Computed values

Formula & Symmetry & Case & Theory & Mean density of states in a window of roughly ±0.2 eV centred on E$_{F}$ [states/eV per atom] \\
\hline
orthorhombic AgAuNb & Cmme & - & HISS & 0.248 \\
tetragonal Mo$_{7}$Ti & P4/mmm & -3% (001) biaxial strain & DFT (LDA) & 0.516 \\
orthorhombic Ba$_{2}$Cu$_{3}$Se$_{5}$ & Cmmm & - & vdW-DF-cx & 0.420 \\
trigonal S$_{2}$Se$_{2}$SnTi & P$\bar{3}$m1 & under 6 GPa pressure & r2SCAN+D3(BJ)+SOC & 0.129 \\